DFT results

## MgCu2I4 [I-42m]
GFN1-xTB (tight binding) results
electron effective mass: 0.37 m_e

## BaZnGe2O6 [R-3]
PBEsol+D3(BJ)+U results
electron effective mass: 0.38 m_e